amorphous InGaZnO4 with 6.9 OH per nm², reaction MoO2Cl2 → MoO2Cl* + Cl*, 1.16 nm² cell by HSE06-D3(BJ)//r2SCAN+rVV10 (remark: not checked against measurements; one patch of a glass that a learned potential made; the slab has a lower form) => energy of the adsorbed products relative to the separated reactants -2.28 eV
reaction Pt(MeCp)(CH3)2* → Pt(CH3)2* + (MeCp)* on Pt(111) by rev-vdW-DF2 (remark: this method puts whole depositions too far uphill) => reaction energy at infinite separation of the adsorbed species -0.35 eV
surface reaction CH2N(a) → HCN(a) + H(a) on the N termination of ε-TaN(10-11) by optB88-vdW//rev-vdW-DF2 (remark: not checked against measurements) => reaction energy at infinite separation of the adsorbed species -0.73 eV
reaction Ru(cod)(CO)* → Ru(cod)* + CO* on Ru(0001), cod: 1,5-cyclooctadiene by rev-vdW-DF2 (remark: this method puts whole depositions too far uphill) => reaction energy at infinite separation of the adsorbed species 0.17 eV
the reaction CHCHCCCHC* → CHCHC* + CCHC* on Ir(211) by rev-vdW-DF2 (remark: not checked against measurements) => reaction energy at infinite separation of the adsorbed species -0.46 eV
MoO(OH)Br2(ads) → MoO2Br2(ads) + H(ads) on hexagonal MoSi2(10-11) (Si termination) by r2SCAN+rVV10//rev-vdW-DF2 (remark: this method puts whole depositions too far uphill) => reaction energy at infinite separation of the adsorbed species -0.76 eV
Rh(111) with 9.1 F per nm² on its terrace, etch step *RhF2 + *F → RhF3(g) (the Rh is an adatom, and takes F from the terrace), 0.99 nm² cell by rev-vdW-DF2//r2SCAN+rVV10 (remark: not checked against measurements; its electronic state is in doubt; r2SCAN+rVV10's magnetism here may be an artefact) => reaction energy to the adsorbed products, before desorption 0.03 eV, reaction energy to the adsorbed product in its lowest form found -0.39 eV
reaction CH3C(N)CHO* + O* → CH3C(N)CO* + OH* on the Cu(111) surface by r2SCAN+rVV10//rev-vdW-DF2 (remark: not checked against measurements) => reaction energy at infinite separation of the adsorbed species 0.06 eV
non-crystalline SiO2 with 4.1 surface OH groups per square nanometer, reaction O-H* + Ru(chd)(CO)3 → O-Ru(CO)3(chd·H)* (Ru(chd)(CO)3 = tricarbonyl(1,3-cyclohexadiene)ruthenium) at a full inhibitor layer of bis(dimethylamino)dimethylsilane (bound by SiMe2(NMe2)2 + H* → SiC4H12N* + C2H7N; 2.1 per nm²), less one molecule per cell,, supercell area of 1.45 nm² by HSE06-D3(BJ)//r2SCAN+rVV10 (remark: not checked against measurements; one patch of a glass that a learned potential made; the reference layer relaxed to a lower form; the slab has a lower form) => energy of the adsorbed products relative to the separated reactants -0.06 eV
the reaction Nb(CO)2* → Nb(CO)* + CO* on Si-terminated NbSi2(10-12) by r2SCAN+rVV10//rev-vdW-DF2 (remark: this method puts whole depositions too far uphill; the surface itself rearranges) => reaction energy at infinite separation of the adsorbed species -0.19 eV
a-Si3N4 slab terminated by NH2 (4.3 nm⁻²) and NH (4.3 nm⁻²), reaction MoO2Br2 → MoO2Br2* (in which the surface's Si-N bond parts) at a full inhibitor layer of acetylacetone (enol) (bound by Hacac + NH2* → C5H7O2* + NH3; 3.4 per nm²), less one molecule per cell,, supercell area of 1.16 nm² by rev-vdW-DF2//r2SCAN+rVV10 (remark: not checked against measurements; its edge-sharing tetrahedra may be unusually reactive; one patch of a glass that a learned potential made; the slab has a lower form) => energy of the adsorbed products relative to the separated reactants -0.79 eV
the reaction cyclo[CCH2CHCHCHCHCHCH]* → cyclo[CCHCHCHCHCHCHCH]* + H* on Al-terminated θ-CuAl2(001) by rev-vdW-DF2 (remark: not checked against measurements) => reaction energy at infinite separation of the adsorbed species 0.34 eV
surface reaction SiH3Cl_ad → SiH2Cl_ad + H_ad on Si-precovered, Si-terminated C54-TiSi2(111) (8.8 Si_ad nm⁻²), A = 1.36 nm² by rev-vdW-DF2 (remark: not checked against measurements) => reaction energy at infinite separation of the adsorbed species -0.53 eV
bare Mo(110), reaction MoF6 → MoF4* + F* + F* (in which further bonds part too), 1.12 nm² cell by rev-vdW-DF2//r2SCAN+rVV10 (remark: not checked against measurements; other bonds change too) => reaction energy with the products still adsorbed and the surface annealed, referenced to the separated reactants -5.18 eV
reaction W(Cp)* + O* → W* + cyclo[CH(O)CHCHCHCH]* on W(110) by rev-vdW-DF2 (remark: this method puts whole depositions too far uphill) => reaction energy at infinite separation of the adsorbed species 1.45 eV
the reaction CH3CH2CHCH* → CH3CHCHCH* + H* on Si-terminated PtSi(011) (axes b < a < c) by optB88-vdW//rev-vdW-DF2 (remark: not checked against measurements) => reaction energy at infinite separation of the adsorbed species -0.62 eV
non-crystalline RuO2 skin on Ru(0001) carrying 3.8 OH groups per nm² (native oxide of ruthenium, modelled), reaction MoCl5 → MoCl4* + Cl*, supercell area of 1.57 nm² by optB88-vdW//r2SCAN+rVV10 (remark: not checked against measurements; its electronic state is in doubt; one patch of a glass that a learned potential made; other bonds change too) => energy of the adsorbed products relative to the separated reactants -2.41 eV
the reaction cyclo[CH(SiI)CHCHCHCH]* → (Cp)* + SiI* on Ni/Si-terminated NiSi(111) by optB88-vdW//rev-vdW-DF2 (remark: not checked against measurements) => reaction energy at infinite separation of the adsorbed species -0.82 eV
H loss from cyclo[CH2CH2CH2CH2CH2]* to the surface, giving cyclo[CH2CH2CH2CH2CH]* + H*, on Al/Co-terminated CoAl(110) by RPBE//rev-vdW-DF2 (remark: not checked against measurements) => reaction energy at infinite separation of the adsorbed species 0.33 eV
amorphous hydrogenated silicon carbonitride (a-SiCN:H) containing 39 at.% hydrogen (Si36N22C28H54 model), reaction Si-N + HCl → Si-Cl + H-N of one molecule with one Si-N bond, at one 1.77 Å bond picked for a low transition state, with the attacked Si bonded to 1 H, 1 N and 2 C, and the leaving N to 1 H and 2 Si at angles of 114° and 121° to the bond by r2SCAN+rVV10 (remark: this method missed its lab check on reaction energies; the glass is a bond-switching model) => reaction energy ΔE referenced to the isolated molecule and the bare glass, negative if favorable -1.66 eV
Ge(001)-(2×1):H, reaction SiH2(g) + H* → SiH3* (insertion in a surface bond) at a surface Sn atom next to Ge, surface supercell of 2.56 nm² by ωB97M-V//r2SCAN+rVV10 with a CCSD(T) cluster correction (remark: not checked against measurements; a structure isn't fully relaxed) => energy of reaction, from isolated reactants to product -2.91 eV
non-crystalline HfO2 with 6.7 surface OH groups per square nanometer, reaction Hf(NMe2)4 → HfC8H24N4(H)* (in which the surface's O-H bond parts, with what it took from the surface in brackets; Hf(NMe2)4 = tetrakis(dimethylamido)hafnium) at a full inhibitor layer of pyrrole (bound by pyrrole + OH* → C4H4N* + H2O; 3.3 per nm²), supercell area of 1.19 nm² by optB88-vdW//r2SCAN+rVV10 (remark: not checked against measurements; one patch of a glass that a learned potential made) => energy of the adsorbed products relative to the separated reactants -1.95 eV
the reaction TaBr3* → TaBr2* + Br* on Al-terminated Al3Ta(110) by rev-vdW-DF2 (remark: this method puts whole depositions too far uphill) => reaction energy at infinite separation of the adsorbed species -0.07 eV
the reaction SiCl3F* → SiCl3* + F* on Si-terminated MnP-type RhSi(011) (axes b < a < c) by rev-vdW-DF2 (remark: not checked against measurements) => reaction energy at infinite separation of the adsorbed species -1.15 eV